Simulation summary

Compound & Symmetry & Functional & Theoretical energy band gap [eV] \\
\hline
Ga$_4$GeSb$_2$Te & I$\bar{4}$, No. 82 & DFT-HSE06 & 0.89 \\
AgIn$_3$As$_2$S$_2$ & P$\bar{4}$m2, No. 115 & DFT-HSE06 & 0.68 \\